First-principles data

formula & system & method & remark & result \\
\hline
CH3NCNCH3 on Si-terminated CoSi2(111) & - & RPBE//rev-vdW-DF2 & the same calculation in rev-vdW-DF2 missed its lab check on binding energies & ΔG of adsorption at 200 °C and a pressure of 10 Pa, harmonic adsorbate model 0.17 eV; ΔG of adsorption at 300 °C and a pressure of 10 Pa, harmonic adsorbate model 0.47 eV; ΔG of adsorption at 400 °C and a pressure of 10 Pa, harmonic adsorbate model 0.76 eV \\
decomposition of adsorbed Ru(CH3)(CO) to adsorbed Ru(CO) and adsorbed CH3 on the Ru(0001) surface & - & harmonic transition-state theory on r2SCAN+rVV10//rev-vdW-DF2 & the same calculation in rev-vdW-DF2 missed its lab check on barriers & log₁₀ of the forward rate constant kf (s⁻¹) at 200 °C 7.2; log₁₀ of the forward rate constant kf (s⁻¹) at 300 °C 8.1; log₁₀ of the forward rate constant kf (s⁻¹) at 400 °C 8.7; log10 kb (s⁻¹ per site, unit coverages) at 300 °C 8.4 \\
wurtzite GaN doped with 8.33% In on the cation sites & stress-free, single Ga44In4N48 special quasirandom structure, collective polarization reversal through the hexagonal-BN-like intermediate & PBEsol & not checked against measurements & polarization switching barrier 452.6 meV per formula unit; energy of the switched state relative to the initial state, with the dopant sites unchanged 0.0 meV per formula unit; half the switched polarization along c 131.1 μC/cm2 \\
gas-phase ion-pair formation e⁻ + AuMe(PMe3) → AuMe⁻ + PMe3⁺ + e⁻ & - & PBE0-D3(BJ)//ωB97X-D3(BJ) & not checked against measurements & reaction threshold energy from thermochemistry at 0 K 9.03 eV \\
HF/Ge(111):H, with each top-layer Ge bonded to a single H & molecular adsorption, coverage 0.80 nm⁻² & rev-vdW-DF2//r2SCAN+rVV10 & not checked against measurements & E_ads (negative for stable adsorption) -0.14 eV \\
hydrogenated amorphous silicon nitride (SiN:H) with 20% H (modelled as Si44N62H26) & reaction Si-N + H2S → Si-SH + H-N of one molecule with one Si-N bond, at one 1.79 Å bond picked for a low transition state, for a low product and as typical, with the attacked Si bonded to 1 H and 3 N, and the leaving N to 1 H and 2 Si at angles of 109° and 136° to the bond & r2SCAN on r2SCAN+rVV10 geometries & barely checked against measurements; the glass is a bond-switching model; probably about 0.2 eV too low, to judge by coupled cluster on molecules; includes a lasting rearrangement of the glass & energy of the activated complex relative to the free gas and the bare glass 0.55 eV \\
fluorinated m-HfO2(-111) at a coverage of 18.3 F atoms nm⁻² & surface Hf atom (bonded to 3 O and 4 F, and to O of the adsorbate; 2.2 Å below the adsorbate-free surface's top heavy atom) beside intact adsorbed Mo(CO)6, coverage = 0.76/nm2 & r2SCAN on r2SCAN+rVV10 geometries & the surface is metastable, as it has a lower form; a bond of the surface opens & ground-state q_Bader(Hf) 2.72 e \\
AlCl3 adsorbed on hydroxylated MgO(111), with 13.1 bridging OH per nm² & molecular adsorption, coverage 1.09 nm⁻² & ωB97M-V//r2SCAN+rVV10 & not checked against measurements & adsorption energy referenced to half a gas-phase Al2Cl6 molecule -2.26 eV \\